Computed values

Calculations on GeNb (Cmcm, No. 63) with DFT-r2SCAN yield a bulk modulus K of 163 GPa.